First-principles data

La3Te4 [I-43d], r2SCAN-relaxed structure by r2SCAN (remark: without dispersion, so weakly bound layers or chains may lie too far apart) => ρ₀ × λ, isotropic constant electron mean free path 29.4 ×10⁻¹⁶ Ω m²